| formula | space group | method | cell volume per atom [A^3/atom] |
|---|---|---|---|
| Pt6PdSb | No. 123 | r²SCAN | 15.8 |
| Ti2MgCaO6 | No. 15 | r²SCAN | 13.7 |